Computed values

| compound | space group | system | lab value | method | calculated widest gap in the density of states around EF [eV] | calculated ε(lowest unoccupied) − ε(highest occupied) [eV] |
|---|---|---|---|---|---|---|
| yttrium tantalum oxide (YTaO4) | P2_1 | N_O center (site 2 of 4), 1 in 16 | undoped YTaO4 (phase not stated): optical gap 5.1 eV (absorbance spectrum) | PBEsol | 2.158 | 0.802 |
| GeSb2SeTe3 | - | neutral Te vacancy (next to 3 Ge and 3 Sb) in a sheet, 28-atom cell | - | PBE | 0.413 | 0.413 |